We ran r2SCAN ΔSCF on r2SCAN+rVV10 geometries on a surface Hf atom (bonded to 6 O, and to Cl of the adsorbate; 1.4 Å below the adsorbate-free surface's top heavy atom) beside intact adsorbed Cl2 on pristine monoclinic HfO<sub>2</sub>(-111) (at a coverage of 0.76/nm²) (remark: its lab check passed, but had no case like this; its calibration, in a metal, may not carry over; at best metastable, as a reacted form is lower; less sure for a transition metal in a compound) and found that its binding energy E<sub>b</sub> of the hafnium 4f7/2 level with respect to the vacuum level of the surface without adsorbates (calibrated to one measured line) is 21.62 eV.